LAK on r2SCAN geometries gives an In atom (with a share of the trapped electrons; neighbours O at 2.09, 2.13, 2.24 and 2.31 Å; nearest metal Ga at 2.95 Å; 2.21 Å from the defect) at an O vacancy holding one H (charge -1; as H on metal; the missing O was bonded to 4 In; nearest metals In at 2.1 Å, In at 2.2 Å, In at 2.3 Å, In at 2.4 Å and Ga at 2.7 Å) in amorphous In-Ga mixed oxide with a molar In-to-Ga ratio of 2:1 (remark: such values missed their lab check, which had only other elements; a learned potential made the glass; it may ionize in a larger cell; metals trap two of the electrons, and in HSE06 such forms are almost never as stable as charge +1) a ¹¹⁵In NMR quadrupolar coupling parameter C_Q of 98 MHz and an asymmetry η_Q of the quadrupole coupling tensor of 0.74.
HSE06 on r2SCAN geometries predicts that an In atom (bonded to 6 O at 2.07 to 2.35 Å) (the higher in coupling of 2 such) in amorphous 3:1:1 indium-gallium-zinc oxide (defect-free, quenched sample 7) (remark: such values missed their lab check, which had only other elements; a learned potential made the glass; the sign means little, as η is near 1) has a ¹¹⁵In NMR quadrupolar coupling parameter C_Q of 212 MHz.
HSE06 on r2SCAN geometries predicts that an In atom (bonded to 5 O; 2.82 Å from the defect) at an O vacancy (charge 0; the missing O was bonded to 3 In and 1 Ga; nearest metals Ga at 1.5 Å, In at 2.2 Å, In at 2.2 Å, In at 2.8 Å and In at 3.6 Å) in amorphous 10:1:1 indium-gallium-zinc oxide (remark: such values missed their lab check, which had only other elements; a learned potential made the glass; the structure isn't a minimum in HSE06; includes a lasting rearrangement of the glass; the sign means little, as η is near 1) has a ¹¹⁵In NMR quadrupolar coupling parameter C_Q of 210 MHz.